{"formula": "α-quartz SiO2(10-10) with 7.6 vicinal silanols per nm²", "case": "reaction O-H* + SiMe3(NMe2) → O-SiMe3* + HNMe2 (first ligand exchange), in-plane supercell area 1.31 nm²", "xc": "RPBE//r2SCAN+rVV10", "remark": "not checked against measurements", "pre-reaction adsorption energy, negative when bound [eV]": 0.14, "reaction energy for the lowest-energy site found, between separated reactants and separated products [eV]": -0.31}
{"formula": "Si(111), with one H on each top Si atom", "case": "etch step (*Si)SiCl3 + HCl(g) → *SiH + SiCl4(g) (HCl breaking the last Si-Si back bond), 1.15 nm² cell", "xc": "ωB97M-V//r2SCAN+rVV10", "remark": "not checked against measurements", "binding energy of the reactant on the surface before reaction (negative if bound) [eV]": -0.21, "ΔE_rxn (separated reactants → separated products) [eV]": -0.44, "ΔE from separated reactants to adsorbed products, prior to desorption [eV]": -0.66, "ΔE_des of the gaseous product [eV]": 0.23}
{"formula": "Cl-covered Si0.5Ge0.5(001)-2×1, coherently strained to Si (−2.0% in-plane strain)", "case": "reaction H(g) + Cl* → HCl(g) (abstraction by a radical) at a surface Si atom, in-plane supercell area 2.36 nm²", "xc": "HSE06-D3(BJ)//r2SCAN+rVV10 with a CCSD(T) cluster correction", "remark": "not checked against measurements; one random arrangement of the alloy", "pre-reaction adsorption energy, negative when bound [eV]": 0.00, "ΔE_rxn from the separated reactants to the separated products [eV]": -0.36, "energy of the adsorbed products relative to the separated reactants, before desorption [eV]": -0.61, "energy of desorption of the gaseous product [eV]": 0.25}